DFT-PBE run on BaCuCoAs2 [I-4m2] finished: heat of formation = -0.5 eV atom⁻¹
DFT-PBEsol run on Zr2TaC2N [I4/mmm], W substituting for Zr, 1 in 10 finished: energy of substitution = 2.1 eV
DFT (LDA) run on ordered CaTe0.5Se0.5 [P4/mmm] finished: atomic volume = 27 A^3/atom
DFT (r2SCAN) run on PtMn [P4/mmm], (110) surface, film thickness 10.1 Å (remark: not the ground state) finished: net magnetic moment μ = 2.3 Bohr magnetons per atom
DFT-PBE run on ordered Ga0.5Al0.5As0.5Sb0.5 [R3m] (remark: doubtful) finished: effective mass of electrons = 0.11 mₑ
DFT-PBEsol run on SnPtTeSSe2, neutral point defect Se_{Pt} in a sheet, 36-atom supercell, referenced to the pure elements finished: formation energy = 1.6 eV
DFT-PBEsol run on rammelsbergite (NiAs2) [Pnnm], (001) surface, film thickness 8.8 Å finished: WF = 4.9 eV
DFT (r2SCAN) run on Al3NPSb [Cm] finished: length of lattice vector a = 12.57 Å, unit cell dimension b = 3.700 Å, length of lattice vector c = 5.268 Å, calculated density = 3.694 g cm⁻³, avg. NN distance r_NN = 2.119 Å, ∠(a, c) of the conventional cell = 114.7 degrees
WC run on MoGeSi [I4mm], (100) surface, film thickness 9.8 Å (remark: doubtful: it includes the strain energy of another functional's geometry) finished: surface energy per unit area = 2.5 J m-2
DFT-PBE run on CaGa2C2 [P2/m], (110) surface, film thickness 7.7 Å finished: surface energy per unit area = 0.3 J m-2
HSE06@PBE run on BaLa2ZrO6 [P21/c], (001) surface, 6.0 Å film finished: calculated bandgap energy = 4.2 eV
PBE+D3(BJ) run on ordered In0.25Ga0.75P0.5As0.5 [Cm], (010) surface, film thickness 10.0 Å finished: valence band maximum below the vacuum level = 5.1 eV
MACE-MPA-0 (machine-learned potential) run on HfTaSe3Te [Pm], point defect Cl_{Se} (site 4 of 6), substituted fraction x = 1/12 (remark: doubtful: it includes the strain energy of another functional's geometry) finished: energy of substitution = -0.4 eV
PBEsol+D3(BJ) run on beta-Si3N4, (0001) surface, film thickness 7.3 Å finished: valence band maximum below the vacuum level = 5.8 eV
DFT-PBEsol run on B4 MgO, point defect Fe_{Mg}, substituted fraction x = 1/18 finished: calculated largest E_g near the Fermi energy = 1.694 eV, calculated energy separation between the highest filled and lowest empty states = 0.000 eV; vs expt.: undoped MgO (rock-salt, Fm-3m): band gap = 7.8 eV (approximate)
DFT-PBEsol run on InGaAl4N6 [Cm] finished: calculated largest E_g near the Fermi energy = 2.417 eV, calculated energy separation between the highest filled and lowest empty states = 2.417 eV
PBE0 run on 4H-ZnS, (11-20) surface, film thickness 9.5 Å finished: CBM depth below vacuum = 2.7 eV; vs expt.: ZnS (phase not stated): electron affinity = 3.9 eV (300 K)
DFT (LDA) run on ordered In0.4Ga0.2Al0.4As [R3m], (11-20) surface, film thickness 6.3 Å finished: CBM depth below vacuum = 4.8 eV
DFT (r2SCAN) run on wurtzite CdS, (11-20) surface, film thickness 10.3 Å (remark: doubtful: it includes the strain energy of another functional's geometry) finished: surface energy per unit area = 0.4 J m-2
DFT-PBEsol run on Hg2ZnSeTe2 [Imm2] (remark: without LO-TO splitting) finished: highest Γ-point phonon frequency = 181 1/cm
DFT (LDA) run on tetragonal SnO, two-dimensional (2D) nanosheet, N = 4 layers finished: valence band maximum below the vacuum level = 4.5 eV; vs expt.: SnO (P4/nmm): ionisation energy = 4.65 eV (film, p-type, measured in air, photoelectron spectroscopy in air)
WC run on SrZn2Sb2 [P-3m1], neutral point defect Va_{Sb}, 30-atom supercell, referenced to the pure elements (remark: doubtful: it includes the strain energy of another functional's geometry) finished: formation energy = 2.2 eV
DFT-PBEsol run on half-Heusler TiNiSn [F-43m], (110) surface, film thickness 10.4 Å finished: calculated bandgap energy = 0.0 eV
SevenNet-l3i5 (machine-learned potential) run on In6AlAs7 [I-4m2], neutral point defect As_{In} (site 2 of 3), 28-atom supercell, referenced to the pure elements finished: formation energy = 1.2 eV